At the HSE06 on r2SCAN geometries level, a Ga atom (bonded to 4 O; 3.21 Å from the defect) at interstitial H (charge -1; as H on metal; nearest metals In at 1.8 Å, In at 1.9 Å, Ga at 3.1 Å, Ga at 3.2 Å and Zn at 3.4 Å) in amorphous InGaZnO4 (remark: such values missed their lab check; a learned potential made the glass; usually not the lowest form at this charge; includes a lasting rearrangement of the glass) shows a ⁷¹Ga QCC (C_Q) of 13.5 MHz.